First-principles data

compound; symmetry; case; theory; remark; result; experimental value
monoclinic ordered Si0.5Ge0.5; P21; neutral hydrogen at an interstitial site, Ge-rich case, periodic cell with 32 atoms; LDA; doubtful: it includes the strain energy of another functional's geometry; defect formation energy 1.05 eV; -
tetragonal AuCuBi(100) slab; P4/nmm; 4.2 Å thick; PBEsol; -; average DOS within approximately ±0.2 eV of the Fermi level 0.532 states/eV per atom; -
C11b tungsten disilicide(001) slab; -; 3.9 Å thick; PBEsol; -; average DOS within approximately ±0.2 eV of the Fermi level 1.150 states/eV per atom; -
trigonal InGaNAs(11-20) slab; P3m1; 3.8 Å thick; LDA; -; conduction band minimum below the vacuum level 3.97 eV; -
orthorhombic Ru3Ir(100) slab; Imm2; 4.0 Å thick; PBEsol; -; "average distance from each atom to its closest neighbor 2.460 Å; distance between the top and bottom atomic planes of the slab 2.525 Å; minimum interatomic distance 2.419 Å"; -
zinc-blende GaN; F-43m; (110) surface, 4.8 Å film; PBE0@PBE; -; ionisation energy 6.83 eV; "GaN (P63mc): ionisation energy 7.5 eV (p-type; sum of electron affinity and band gap)"
Hf3TiN2; Cc; Sn substituting for Ti, 1 in 6; PBE; -; energy of substitution 2.97 eV; -
wurtzite-derived magnesium germanium nitride(010) slab; -; 16.6 Å thick; PBE+D3; -; ionisation energy 5.47 eV; -
tetragonal RuNi2Si3; P-4m2; -; r²SCAN; -; average DOS within approximately ±0.4 eV of the Fermi level 0.599 states/eV per atom; -
monoclinic ordered SnS1.5Se0.5; Cm; -; PBE+D3(BJ); doubtful; me* 0.35 mₑ; -
tetragonal HfWO4(101) slab; P4/mmm; 8.6 Å thick; PBE; -; average DOS within approximately ±0.2 eV of the Fermi level 0.553 states/eV per atom; -
orthorhombic RuFe2; Fmmm; -; PET-OMat-S (machine-learned potential); -; enthalpy of formation 0.17 eV atom⁻¹; -
rhombohedral ordered AlP0.5As0.25Sb0.25(11-20) slab; R3m; 6.1 Å thick; r2SCAN+D3(BJ); -; calculated direct gap Eg,dir 0.291 eV; -
TiSiO4; Cmmm; Ta substituting for Ti, 1 in 4; PBEsol; -; "calculated widest gap in the density of states around EF 1.185 eV; calculated energy separation between the highest filled and lowest empty states 0.000 eV"; -
Ti2InC; P63/mmc; Mg substituting for In, 1 in 8; r²SCAN; -; energy of substitution 0.81 eV; -
hexagonal Mn3Pt(10-10) slab; P63/mmc; 8.9 Å thick; r²SCAN; doubtful; work function φ 4.96 eV; -
GeS2; P42/nmc; sheet, 4 layers; PET-OMAD-S+D3(BJ) (machine-learned potential); -; energy of cleavage 0.49 J m-2; -
rhombohedral InAlCTe; R3m; neutral tellurium vacancy, calculated in a cell of 28 atoms; PBEsol; -; average DOS within approximately ±0.4 eV of the Fermi level 0.214 states/eV per atom; -
tetragonal CuAsN2(110) slab; I-42d; 9.6 Å thick; SCAN; -; work function φ 5.32 eV; -
rhombohedral ordered Mg0.5Cd0.5Te(11-20) slab; R3m; 7.0 Å thick; PBE+D3; -; conduction band minimum below the vacuum level 3.64 eV; -
trigonal Ga2NAs(11-20) slab; P3m1; 3.6 Å thick; PBEsol; -; calculated direct gap Eg,dir 2.034 eV; -
rhombohedral CSi3(11-20) slab; R3m; 5.1 Å thick; PBE+D3; doubtful: it includes the strain energy of another functional's geometry; surface formation energy 1.20 J m-2; -
orthorhombic stannous oxide (SnO); Pmn21; ultrathin sheet, 4L; PBE+D3(BJ); -; conduction band minimum below the vacuum level 3.36 eV; SnO (P4/nmm): electron affinity 3.8 eV (printed film about 4 nm thick, UPS)
BN; Cmc21; neutral H interstitial, under +1.6% of biaxial strain in the (11-20) plane, 32-atom cell; PBE; -; "calculated widest gap in the density of states around EF 2.866 eV; calculated energy separation between the highest filled and lowest empty states 1.033 eV"; undoped BN (hexagonal, P63/mmc): band gap 6.4 eV (approximate)